Simulation summary

Calculations on an adatom of phosphorus on the (10-10)-oriented ruthenium surface (P at 1.4 at./nm², strongest binding site) with RPBE on rescaled rev-vdW-DF2 geometries (remark: the same calculation in rev-vdW-DF2 missed its lab check on pure metals) yield a ΔE_P = E(P*) + (3/2) E(H2, gas) − E(*) − E(PH3, gas) of -2.17 eV.

Calculations on a single HF molecule on suspended graphene with a two-atom vacancy surrounded by 4 N dopants substituting the rim carbons with RPBE-D3(0) on r2SCAN+rVV10 geometries (remark: r2SCAN+rVV10 missed its lab check on the few such cases measured) yield an energy of the physisorbed state relative to the separated adsorbate and surface of -0.620 eV.